According to r2SCAN meta-GGA, a scandium substitutional on silicon in alpha-quartz silica (spin-polarized, total moment 2 μB at charge state +1 and 1 μB at charge state 0, not the lowest-energy structure but a metastable one at charge state +1) (remark: the same atoms are lower as another defect; one charge would lose its carrier to a band; such values missed their lab check) has an accepting-mode phonon energy ħΩ for charge state +1, along the +1/0 configuration coordinate of 22 meV, a relaxation energy in charge state 0, from the equilibrium geometry of charge state +1 of 0.44 eV, a Huang–Rhys factor on the q = 0 potential energy surface, starting from the q = +1 structure of 6.4, an accepting-mode phonon energy ħΩ for charge state 0, along the +1/0 configuration coordinate of 28 meV and a full width at half maximum of the emission band at 0 K for electron capture at charge +1 of 0.50 eV. At the r2SCAN+rVV10//rev-vdW-DF2 level, SiH4(ads) → SiH3(ads) + H(ads) on TiSi2(111) (C54 phase, Si termination, Cl precoverage 10.3 nm⁻²) (1.36 nm² of surface per periodic cell) (remark: the same calculation in rev-vdW-DF2 missed its lab check on clean surfaces' barriers; the layer has a lower arrangement that the search missed; the surface itself rearranges; counts from the reactant's rearranged layer; the top may be too high, as its layer is in a higher form than the reactant's; may include a further rebuilding of the surface) shows an apparent activation energy relative to the gas-phase reactant of 0.75 eV. At the r2SCAN meta-GGA level, charge-compensated Y/Ge co-doped polar orthorhombic ZrO2 (Pca2_1) with Y on 6.25% and Ge on 3.12% of cation sites and vacancies on 1.56% of O sites (zero stress, single Zr29Y2GeO63 SQS, single domain, axis 1 ∥ long axis, axis 3 ∥ P (fluorite reference)) (remark: not checked against measurements; functionals disagree widely) shows a piezoelectric modulus e33 of -0.89 C/m2. According to ωB97M-V//ωB97X-D3(BJ), the breakup of free GaCl3(OH2)⁺ into the H2O⁺ fragment ion and its neutral partner GaCl3 (remark: not checked against measurements) has a fragmentation energy at 0 K of 2.83 eV. According to ωB97M-V//r2SCAN+rVV10, the reaction Ga(hfac)3* → Ga vacancy + Ga(hfac)3(g) at a top Ga atom (originally bonded to 3 F and 2 O) on F-terminated β-Ga2O3(010) (11.6 F/nm²) (simulation cell with a 1.37 nm² cross-section parallel to the surface) (remark: not checked against measurements; a state may be metastable; crowded by its periodic images; the surface is metastable, as it has a lower form) has an etch product desorption energy of 3.16 eV. At the scalar-relativistic CCSD(T) level, a single gas-phase pair of neutral K and Os atoms (lowest-energy electronic solution found, head-on encounter, energy as ECM) (remark: not checked against measurements) shows a closest-approach distance at 300 eV of 0.844 Å and a closest-approach distance at 1000 eV of 0.613 Å. At the RPBE on r2SCAN geometries level, Rh migration by the vacancy mechanism in CuAl2 (I4/mcm) (on Al's site, paired with a vacancy of Al, rich limits set by the pure elements or spontaneous vacancies, ignoring other compounds) (remark: the same calculation in r2SCAN missed its lab check; diffusion in real samples may be far faster) shows a Q with thermal equilibrium vacancies (Cu-rich limit) of 1.68 eV and a Q with thermal equilibrium vacancies (Al-rich limit) of 1.91 eV. At the B3LYP-D4/C-PCM level, the third transition state in the aqueous cleavage of the Si-N bond of Si(NH2)(OH)2-N(SiH3)2 (a cluster model of silicon nitride) by HF with H3O⁺ (3 further explicit waters, etchant at 1 mol/L, its parts already together, associative path; at this point: Si-N breaks) shows a Si-N bond distance (bond to the leaving group) of 2.454 Å and an absolute value of the imaginary frequency of 164 cm^-1. According to r2SCAN+rVV10, In(NMe2)3 adsorbed on hydroxylated bixbyite In2O3(111), with 3.4 bridging OH per nm² (coverage 0.56 per nm², intact) (remark: at best metastable, as a reacted form is lower in r2SCAN+rVV10; a bond of the surface opens) has a d_min(N_ads-In_surf) of 2.32 Å, a d_min(In_ads-O_surf) of 2.21 Å, a shortest H···N hydrogen-bond distance (surface O-H donor) of 1.65 Å, a largest In-N bond length change, adsorbed minus free molecule of 0.188 Å, a largest C-N bond length change, adsorbed minus free molecule of 0.020 Å and a largest C-H bond length change, adsorbed minus free molecule of -0.014 Å. According to rev-vdW-DF2, the reaction Ni(cyclo[C(CHCH3)CHCHCHCH])* → Ni* + cyclo[C(CHCH3)CHCHCHCH]* on Al/Ni-terminated NiAl(110) precovered with 2.1 I per nm² (0.94 nm² of surface per periodic cell) (remark: this method missed its lab check on clean surfaces' barriers; only an estimate, as no saddle converged) has a transition-state energy relative to the adsorbed reactant of 1.63 eV, a reverse activation energy relative to the separately adsorbed products of 0.97 eV and a ΔΔE_TS (covered − clean, each vs. gas phase) of 0.19 eV. At the r2SCAN+rVV10 level, the ligand transfer F* + AlCl(CH3)2 → CH3* + AlFCl(CH3), which hands CH3 to a top Hf atom (originally bonded to 5 F and 3 O) on fluorinated monoclinic HfO2(-111), with 18.3 F per nm² (1.31 nm² cell) (remark: other bonds change too; the starting site has a lower form; the surface is metastable, as it has a lower form) shows a zero-point correction to the activation barrier from the adsorbed state of -0.01 eV, a zero-point vibrational energy correction to the TS energy, with separated reactants as the zero of energy of 0.04 eV and a zero-point contribution to the reaction energy with reactants and products both at infinite separation of 0.01 eV. According to optB88-vdW//rev-vdW-DF2, *WCl5 + *B → *WCl4 + *BCl on W(110) (remark: the same calculation in rev-vdW-DF2 missed its lab check; the barrier may be far too high, as the path may not begin at the reactant's lowest pose; only an estimate, as no saddle converged) has a reaction barrier referenced to the separately adsorbed reactants of 0.51 eV. According to harmonic transition-state theory on r2SCAN+rVV10//rev-vdW-DF2, the reaction Ru(cyclo[CH2CHCHCHCHCH])* → Ru* + cyclo[CH2CHCHCHCHCH]* on Ru/Si-terminated CsCl-type RuSi(110) (remark: the same calculation in rev-vdW-DF2 missed its lab check on barriers; a much lower path may exist; DFT didn't follow the whole path) has a log10 kf(200 °C) in s⁻¹ of -8.5, a log10 kf(300 °C) in s⁻¹ of -4.9, a log10 kf(400 °C) in s⁻¹ of -2.4 and a log10 of the reverse rate constant in s⁻¹ at 300 °C, per site at unit coverages of 5.3. According to ωB97M-V/C-PCM//B3LYP-D4, the aqueous cleavage of the Si-Ge bond of Si(OSiH3)(GeH3)2-GeH3 (a cluster model of SiGe under its native oxide) by HF (3 further explicit waters, etchant at 1 mol/L, associative path) (remark: this method missed its lab check; ωB97M-V's barriers for Ge and SiGe are far above those from measured etch rates) has a largest free energy barrier at 25 °C measured from the reactants or any preceding minimum of 92.0 kJ mol⁻¹ and a log10 k (Eyring, per bond, k in s⁻¹, 25 °C, 1 M etchant) of -3.3. According to r2SCAN meta-GGA, tetragonal MoBe12 (I4/mmm) has a lattice parameter a of 7.210 Å and a lattice constant c of 4.196 Å. As measured, it has a = 7.286, c = 4.243 Å (tetragonal). At the PBEsol on rescaled r2SCAN geometries (VASP) level, Sc on In's site at the intrinsic stacking fault on (111) in InP (F-43m) (charge 0) (remark: not checked against measurements) shows a segregation energy at the site closest to the fault plane (negative = bound) of -0.059 eV. At the B2GP-PLYP-D3(BJ)//ωB97X-D3(BJ) level, gaseous Ir(CO)(NO) (name: carbonyl(nitrosyl)iridium) (remark: not checked against measurements; spin-contaminated) shows a vertical electron affinity of 0.67 eV. According to ωB97M-V with measured sublimation enthalpies and rev-vdW-DF2's formation energy of the solid, the reaction 3 Rh(C2H4)2Cp(g) + 4/3 Si3H8(g) → Rh3Si4(s) + 3 CpH(g) + 6 C2H4(g) + 23/6 H2(g) (remark: this method missed its lab check) has a ΔHr at 298 K of -6.71 eV. At the ωB97M-V//ωB97X-D3(BJ) level, the gas-phase dissociative electron attachment e⁻ + InMe2Br → InMe2⁻ + Br (remark: not checked against measurements) shows an Eth (thermochemical, 0 K) of 2.53 eV. According to r2SCAN + Boltzmann transport with a constant mean free path, LiMgAuSn (F-43m) (r2SCAN structure) (remark: this method missed its lab check; the lattice has imaginary phonons at 295 K in one or more functionals; the bands' parts of the mean Hall coefficient nearly cancel, so unequal scattering could change even its sign) has an apparent carrier density 1/(e·abs(⟨RH⟩)) at 295 K of 2.98 ×10²² cm⁻³ and a μH/λ at 295 K (mean free path λ in nm) of 0.667 cm2/V·s. At the DFT (PBEsol) level, the tetragonal P42/nmc phase of HfO2 with Al (12.5% of cation sites) and Si (6.25% of cation sites), charge-balanced by vacancies on 3.12% of the O sublattice (stress-free, Hf26Al4Si2O62 SQS supercell, one configuration) (remark: not checked against measurements; the tetragonal cell is distorted, and is tetragonal only on average) shows an ε∞ (mean) of 4.76. At the r2SCAN meta-GGA level, an O atom (bonded to 3 In and 1 Ga at 1.89 to 2.50 Å) in amorphous InGaZnO4 (defect-free, quenched sample 7) (remark: such values missed their lab check; a learned potential made the glass) shows a NQCC C_Q for ¹⁷O of -4.04 MHz and an electric field gradient asymmetry parameter of 0.75. According to r2SCAN meta-GGA, an O vacancy in a stack of monoclinic HfO2(010) sandwiched between W(110) electrodes (in monoclinic HfO2, 7.0 Å from the outermost electrode layer at interface 2, site with 3 Hf nearest neighbours, areal density 9.4×10¹³ cm⁻²) (remark: one site in one model; another charge is nearly as low) has a charge state q(EF = EF,electrode) of 0.00 e, a Bader charge transfer from defect to electrode, in electrons gained by the electrode of 0.06 and a closest Hf-Hf approach across the vacancy of 3.26 Å. At the scalar-relativistic Hartree-Fock level, a single gas-phase pair of neutral Rb and Pt atoms (lowest-energy electronic solution found, head-on encounter, energy as ECM) (remark: not checked against measurements; lacks spin-orbit coupling, which matters here) shows a closest-approach distance at 3 eV of 1.982 Å, a closest-approach distance at 10 eV of 1.708 Å, a closest-approach distance at 30 eV of 1.463 Å and a closest-approach distance at 100 eV of 1.190 Å. At the RPBE + defect scattering theory level, a vacant aluminum site in monoclinic Al8Mo3 (C2/m) (Al at 4i, first-shell neighbor Al at d = 2.68 Å, monoclinic angle 101°) (remark: not checked against measurements; only the initial slope, as a whole at.% may add far less; may not be converged with the cell's size) shows a Tr(Δρ0)/(3c) (c → 0) of 1880 μΩ cm per at.%. According to r2SCAN+rVV10, La substituting for Ga at the 180° domain wall on (10-10) in wurtzite GaN (zigzag IDB*, defect charge 0 e, 1 defect/99 Å² of domain wall) (remark: not checked against measurements) has an Eb to the domain wall (positive if attractive) of 0.147 eV and an energy difference between the two domains (absolute value) of 0.000 eV. At the B2GP-PLYP-D3(BJ)//ωB97X-D3(BJ) level, the gas-phase dissociative ionization e⁻ + NiH(dmap) → Ni(dmap)⁺ + H + 2 e⁻ (dmap: 1-dimethylamino-2-propoxo) (remark: not checked against measurements) shows an Eth (thermochemical, 0 K) of 9.19 eV. According to DFT (PBEsol), wurtzite GaN with Yb on 25% of the cation sites (stress-free, one quasi-random Ga36Yb12N48 cell, single domain) (remark: not checked against measurements) has a C11 of 262 GPa, a C12 of 129 GPa, a C13 of 114 GPa, a C33 of 241 GPa and a C44 of 70 GPa. According to optB88-vdW//rev-vdW-DF2, the reaction O2* → 2 O* on Cu(111) (remark: the same calculation in rev-vdW-DF2 missed its lab check) has a transition-state energy relative to the adsorbed reactant of 0.08 eV and an apparent activation energy relative to the gas-phase reactant of -0.98 eV. At the r2SCAN meta-GGA level, 1/3[-12-10](10-10) slip in hexagonal boron nitride (P63mc) (slip plane in the smaller of the interplanar spacings, 0.73 Å) (remark: not checked against measurements) shows an unstable stacking fault energy γ_usf with relaxation only normal to the slip plane of 4549 mJ/m², a u_max/u_slip on the γ-line, with relaxation only perpendicular to the slip plane of 0.46 and an ideal shear strength (atoms relaxed only normal to the slip plane) of 90.95 GPa. According to r2SCAN meta-GGA, wurtzite AlN with 50% Sc on the cation sublattice ((0001) epitaxial film, -3% biaxial strain, alloy modeled by one Al24Sc24N48 SQS, polarization reversal of 48 formula units along the lowest path found without constraints) (remark: not checked against measurements) has a barrier height for polarization switching of 62.8 meV per formula unit. At the r2SCAN-D4//ωB97X-D3(BJ) level, the gas-phase dissociative ionization e⁻ + TeCl(SH) → TeCl⁺ + SH + 2 e⁻ (remark: not checked against measurements) shows an Eth (thermochemical, 0 K) of 11.01 eV.